Computed values

BaRh2Si2 [I4/mmm] / r²SCAN / mean atomic volume 21 Å³ per atom
CrAgAl2 [Pmma] / r²SCAN / mean atomic volume 16 Å³ per atom
TiNiSi(20-21) surface [P-62m] / r²SCAN / surface energy σ 2.3 J m-2
cubic CsSnBr3 [Pm-3m] / r²SCAN / theoretical smallest valence-to-conduction band separation at the same k-point 0.64 eV
ZrSnGe [P4/mmm] / r²SCAN / net magnetization 0.0 μ_B/atom
Ti2GaSi [P4/mbm] / r²SCAN / net magnetization 0.0 μ_B/atom
Zr2TiO6 [Fddd] / r²SCAN / modulus of elasticity in shear 46 GPa / Young's modulus 127 GPa
WGa9 [C2/m] / r²SCAN / ΔH_f 0.0 eV per atom
LaY3H6 [R-3m] / r²SCANh / mass of H2 liberated in step 1 per unit mass of starting material 0.12 %
LiNbO3-type MgTiO3 [R3c] / HSE / theoretical smallest valence-to-conduction band separation at the same k-point 5.31 eV [experiment: MgTiO3 (geikielite, R-3): band gap = 3.7 eV]
CaMnO(SeO3) [P1] / r²SCAN+U / ΔH_f -2.0 eV per atom
Fe4VSe5 [P21/c] / r²SCAN+rVV10 / ΔH_f -0.5 eV per atom
Bi2NiS5 [P-1] / r²SCAN+rVV10 / ρ 5.60 g/cc / energy relative to competing phases 118 meV/atom / crystal binding energy relative to isolated atoms 3.51 eV per atom
LuSc3O6 [Pcca] / r²SCAN / mean atomic volume 12 Å³ per atom
Ti2AlN [P63/mmc] / r²SCAN / mean atomic volume 13 Å³ per atom
GdY3RuI5 [P1] / HSE / theoretical E_g 0.0 eV
CaTaWC [P63mc] / r²SCAN / ρ 10.13 g/cc / energy relative to competing phases 554 meV/atom / crystal binding energy relative to isolated atoms 6.20 eV per atom / density of states at the Fermi level 0.46 per eV per atom
HgCoS2 [R3m] / r²SCAN / maximum on-site magnetic moment 2.31 Bohr magnetons / net magnetization 0.00 T / energy gain of the FM state over the most stable alternative spin configuration -94 meV per magnetic atom
In4B [C2/m] / r²SCAN / mean atomic volume 23 Å³ per atom
BaCaCrF7 [P2/c], (111) surface / r²SCAN / surface energy σ 0.5 J m-2
NiHf2O5 [C2/m] / r²SCAN+U / ΔH_f -3.2 eV per atom
SrBiNbO5 [Pna21] / r²SCAN / mean atomic volume 14 Å³ per atom
Mn3BN [Cmcm] / r²SCAN / mean atomic volume 10 Å³ per atom
FrFe2Cl7 [Aea2] / r²SCAN+U / ΔH_f -1.3 eV per atom
Ga2V3S6 [P-3], without spin polarization / r²SCAN+rVV10 / theoretical E_g 0.0 eV
Fe2CoIr3 [Cmmm] / r²SCAN / E(lowest collinear) − E(spin spiral) 0.0 meV per magnetic atom / twist rate of the spin spiral 0 ° per nm / spin-spiral turn angle between the closest neighbors that turn, measured from collinear alignment 0.00 degrees / fractional lowering of the spin-twist energy by competing exchange 20 %
Cs3AgTe [P4/nmm] / r²SCAN / net magnetization 0.0 μ_B/atom
CaReSiO5 [C2/c] / r²SCAN / mean atomic volume 12 Å³ per atom
MgInAsTe [Pmn21] / HSE / theoretical smallest valence-to-conduction band separation at the same k-point 1.58 eV
LaNiB [P63/mmc] / r²SCAN / net magnetization 0.0 μ_B/atom
GeTeSe4 [R-3m] / r²SCAN+rVV10 / ΔH_f 0.0 eV per atom
Sc3AlN4 [Pmn21] / r²SCAN / ΔH_f -2.0 eV per atom